crystal & symmetry & theory & result \\
\hline
V5TlSe8 & Cm, no. 8 & r²SCAN & effective DOS Nv (T = 300 K) 1.1e+20 cm^-3; separation of the two highest valence bands in the VBM spin channel 0.13 eV; energy separation between the spin-up and spin-down valence-band maxima 0.49 eV \\
Hf2N2Se & P6_3/mmc, no. 194 & HSE06 & calculated energy gap 1.47 eV \\
Fr3CrF6 & Fm-3m & HSE06 & calculated energy gap 5.60 eV \\
NiFe2 & Cmcm, no. 63 & r²SCAN & local magnetic moment on Ni 0.93 Bohr magnetons \\
Ir4ZnAl3 & Pmmm & r²SCAN & mean atoms-in-molecules (AIM) basin volume for Ir 21.4 Å^3; mean atoms-in-molecules (AIM) basin volume for Zn 9.4 Å^3; mean atoms-in-molecules (AIM) basin volume for Al 4.2 Å^3 \\
SnNiZnF6 & P312, no. 149 & r2SCAN+U & modulus of the nickel nuclear quadrupole coupling e²Qq/h 0.663 MHz; highest Ni NQR frequency 0.331 MHz; Vzz(Sn) -2.04 ×10²¹ V/m²; Sn quadrupolar asymmetry parameter ηQ 0.00; Vzz(F) -6.96 ×10²¹ V/m²; F quadrupolar asymmetry parameter ηQ 0.15 \\
La2AgAl & Pmm2 & r²SCAN & unscreened Drude plasma energy 2.97 eV; smallest eigenvalue of the unscreened plasma frequency tensor 2.36 eV; energy of the lowest plasmon mode 11.49 eV; LSPR quality factor −ε′/ε″ (λ = 633 nm) 0.28; solar absorptivity of the opaque material 38 %; fraction of daylight transmitted by a 10-nm-thick film 23 % \\
TaZnO3F & P-1, no. 2 & r²SCAN & electron DOS mass mde 3.1 m₀; NC (300 K) 1.4e+20 cm^-3; CB1–CB2 separation 0.17 eV; hole effective mass 3.1 m₀; valence band DOS mass 4.5 m₀; effective DOS Nv (T = 300 K) 2.4e+20 cm^-3 \\